Calculated properties

HSEsol gives Li7Mg5Ni4Ag2 (space group Cm) ((001) in-plane biaxial strain of +0.5%) a computed energy gap of 0.0 eV.